| compound | space group | functional | result |
|---|---|---|---|
| LaRh3Ge2 | P6/mmm, No. 191 | r²SCAN | nearest-neighbour bond length d(Rh–Ge) 2.49 Å; nearest-neighbour bond length d(La–Ge) 3.28 Å |
| CaPu2I6 | C2/m, No. 12 | r²SCAN+rVV10 | nearest-neighbour bond length d(Ca–I) 3.13 Å; nearest-neighbour bond length d(Pu–I) 3.18 Å |
| La2Ni3Ge | P-6m2 | r²SCAN | nearest-neighbour bond length d(Ni–Ge) 2.38 Å; nearest-neighbour spacing d(Ni–Ni) 2.38 Å; nearest-neighbour bond length d(La–Ni) 3.11 Å |
| CoFeP4O12 | C2/c | r²SCAN+U | nearest-neighbour bond length d(P–O) 1.47 Å; nearest-neighbour bond length d(Co–O) 2.04 Å; nearest-neighbour bond length d(Fe–O) 2.04 Å |